First-principles data

Task: estimate the r²SCAN+rVV10 result for Np2YRb3S6 (space group C2/m).
Answer: electron effective mass 0.42 m_e

Q: What does DFT-r2SCAN give for TlBrO4 (space group Pnma)?
A: The electron effective mass is 1.30 m_e.

Task: estimate the r²SCAN+rVV10 result for AlCu2BiSe4 (space group I-42m).
Answer: electron effective mass 0.67 m_e

Q: What does DFT-r2SCAN give for Rb2SiF6 (space group Fm-3m)?
A: The electron effective mass is 0.54 m_e.

Q: What does DFT-r2SCAN give for CuCsH2F8 (space group C2/m)?
A: The electron effective mass is 11.00 m_e.

Task: estimate the r²SCAN+rVV10 result for ThBaK2Te4 (space group P2/m).
Answer: electron effective mass 0.75 m_e

Task: estimate the r²SCAN+rVV10 result for C20H15Br2NO (space group P-1).
Answer: electron effective mass 5.90 m_e

Q: What does DFT-r2SCAN give for Mg2Ca7N6 (space group C2/m)?
A: The electron effective mass is 0.33 m_e.

Task: estimate the r²SCAN+rVV10 result for C20H6F10N2 (space group P-1).
Answer: electron effective mass 1.30 m_e

Task: estimate the DFT-r2SCAN result for MgBaSiO4 (space group P63).
Answer: electron effective mass 0.49 m_e

Task: estimate the DFT-r2SCAN result for La2AsH3 (space group C2/m).
Answer: electron effective mass 0.45 m_e

Q: What does DFT-r2SCAN give for YBe2B5O11 (space group Pna21)?
A: The electron effective mass is 1.30 m_e.